* Si dangling bond back-bonded to two Si and one O near the Al2O3/Si(001) interface, 0.6 Å into the Si from interface 1, the upper (001) face of Si against Al2O3, total charge 0, reaction: Si• + HF → Si-F + H: HSE (remark: one path at one site in one model; not checked against measurements) reaction energy from separated reactants to separated products 0.18 eV
* SiO2 on biaxially strained Si0.75Ge0.25(110) (in-plane lattice constant of Si), Si dangling bond (backed by three Si, a centre of the Pb family) near the interface, 0.9 Å into the Si0.75Ge0.25 from interface 1, total charge 0, reaction: Si• + HF → Si-F + H: r²SCAN+rVV10 (remark: one path at one site in one model; not checked against measurements) reaction energy from separated reactants to separated products 0.18 eV
* •Ge≡Ge3 defect near the HfO2/Ge(001) interface, 0.7 Å into the Ge from interface 2, the lower (001) face of Ge against HfO2, total charge 0, reaction: Ge• + H2 → Ge-H + H: HSE (remark: one path at one site in one model; an end point may not be fully relaxed; may include a change elsewhere in the stack; not checked against measurements) reaction energy from separated reactants to separated products 1.42 eV
* a Ga dangling bond (backed by three N) near the interface of SiO2 on the polar faces of Al0.25Ga0.75N, 0.6 Å into the Al0.25Ga0.75N from interface 1, the metal face, (0001), of Al0.25Ga0.75N against SiO2, total charge 0, reaction: Ga-H + HF → Ga-F + H2: r²SCAN (remark: one path at one site in one model; may include a change elsewhere in the stack; not checked against measurements) reaction energy from separated reactants to separated products -0.79 eV
* Si dangling bond back-bonded to two Si and one O near the HfO2/Si(001) interface, 0.4 Å into the Si from interface 1, the upper (001) face of Si against HfO2, total charge 0, reaction: Si• + HF → Si-F + H: RPBE (remark: one path at one site in one model; an end point may not be fully relaxed; not checked against measurements) reaction energy from separated reactants to separated products 0.18 eV
* a Si dangling bond (backed by one Ge, one O and one Si) near the interface of HfO2/SiO2 on Si0.5Ge0.5(001) strained to Si, 0.7 Å into the Si0.5Ge0.5 from interface 1, the upper (001) face of Si0.5Ge0.5 against SiO2, total charge 0, reaction: Si• + H2 → Si-H + H: HSE (remark: one path at one site in one model; this method missed its lab check) reaction energy from separated reactants to separated products 1.01 eV
* Si4O5N2 on Si(001), Si dangling bond (backed by three Si, a centre of the Pb family) near the interface, 0.9 Å into the Si from interface 1, total charge 0, reaction: Si• + H2 → Si-H + H: HISS (remark: one path at one site in one model; the same calculation in HSE06 missed its lab check) reaction energy from separated reactants to separated products 1.30 eV
* C dangling bond (backed by three Si, a C adatom over a second-layer C) near the interface of SiO2 on the polar faces of 4H-SiC (model 2), 0.5 Å into the amorphous SiO2 from interface 1, the Si face, (0001), of 4H-SiC against SiO2, total charge 0, reaction: C• + H2 → C-H + H: HSE (remark: one path at one site in one model; this method missed its lab check) reaction energy from separated reactants to separated products -0.15 eV
* germanium dangling bond with two Si back-bonds and one Ge back-bond near the SiO2/Si0.5Ge0.5(001) interface, Si0.5Ge0.5 relaxed, 1.4 Å into the Si0.5Ge0.5 from interface 1, total charge 0, reaction: Ge• + HF → Ge-F + H: LC-ωPBE (remark: one path at one site in one model; not checked against measurements) reaction energy from separated reactants to separated products 1.23 eV